We ran PET-OMat-S (machine-learned potential) on ordered Sb$_{1.5}$P$_{0.5}$As$_{2}$Ga [#44] and found that its volume per atom is 28.5 Å³ per atom.
When InY$_{3}$O$_{6}$ [#146] is calculated with GGA-PBEsol, the formation enthalpy is -3.09 eV per atom.
We ran r²SCAN on Al7P2As2Sb3 [I-4m2] and found that its volume per atom is 24.8 Å³ per atom.
We ran GGA-PBEsol on MoPt3 [Pmmm] (remark: without LO-TO splitting) and found that its highest-frequency Γ mode without LO–TO splitting is 199 cm^-1.
We ran PET-MAD-S 1.6 (machine-learned potential) on AuSrBaSb [#216] and found that its lowest optical-branch frequency at the BZ center (negative for an imaginary mode) is 46.82 cm^-1.
We ran r²SCAN on ordered Mg$_{0.4}$Cd$_{0.2}$Zn$_{0.4}$Te [#119] and found that its electron effective mass is 0.15 m0.
When trigonal barium silicide [#164] is calculated with LDA, the DOS near E$_{F}$ (about ±0.2 eV) is 0.327 states/eV per atom, the average band velocity magnitude at E$_{F}$ is 5.676 10⁵ m/s, the orientationally averaged unscreened plasma frequency is 3.774 eV, the ħω_p,ab is 3.979 eV, the free-carrier plasma energy in the c direction is 3.326 eV and the orientation-averaged ρλ product is 24.32 10⁻¹⁶ Ω m².
We ran PET-OMAD-S (machine-learned potential) on B2 TiRu [Pm-3m] and found that its incompressibility is 206 GPa.
We ran evGW@r²SCAN on rhombohedral barium metatitanate and found that its computed VBM–CBM gap is 4.83 eV. In experiments on BaTiO3 (perovskite, P4mm), the band gap is 3.3 eV (approximate).
We ran PET-OMAD-S (machine-learned potential) on InBPSb [#25] and found that its formation enthalpy is 0.05 eV per atom.
We ran optB88-vdW on CaZnF5 [C2/c] (on the lattice of SrZnF5) and found that its DOS near E$_{F}$ (about ±0.4 eV) is 1.325 states/eV per atom.
When BaO [P63/mmc] is calculated with HSE06 (remark: doubtful: it includes the strain energy of another functional's geometry), the energy relative to the P63mc phase is -61.49 meV atom⁻¹.
When MoTa$_{2}$NbB$_{4}$ [#38] is calculated with GGA-PBEsol, the lowest optical-branch frequency at the BZ center (negative for an imaginary mode) is 164.2 cm^-1, the EPC constant λ is 0.352 and the mean free path l$_{e}$ of conduction electrons at room temperature is 9.281 nm.
When Al$_{2}$CuAgO$_{4}$ [#187] ((0001) plane strained biaxially by +1%, remaining dimensions unchanged) is calculated with r²SCAN, the strain energy is 2.334 meV atom⁻¹ and the average of the two in-plane principal stresses (tension taken as positive) is 3.901 GPa.
When ordered In$_{0.8}$Al$_{0.2}$N [#44] is calculated with r²SCAN (remark: without LO-TO splitting), the highest-frequency Γ mode without LO–TO splitting is 681 cm^-1.
We ran HSE06 on PtMoNbTi [#216] and found that its volume per atom is 15.9 Å³ per atom.